Computed values

In₂O₃:S (Ia-3, [S] = 4.8×10²⁰ cm⁻³, 1.04% of O sites), periodic array of neutral dopants, at the undoped r2SCAN lattice, site symmetry 1 | r2SCAN (remark: not checked against measurements) | interatomic distance from S averaged over its first nearest neighbors (1NN): 2.428 Å | shortest bond length around S: 2.353 Å | longest S nearest-neighbor bond length: 2.492 Å | S off-centering distance: 0.23 Å | avg. NN bond length of the replaced host atom (undoped): 2.188 Å